Calculated properties

## Pt₃Pd₂Te (C2/m)
optB88-vdW results
remark: doubtful: it includes the strain energy of another functional's geometry
ΔE_mix vs. C2/m Pd₅Te and C2/m Pt₅Te: -44.30 meV atom⁻¹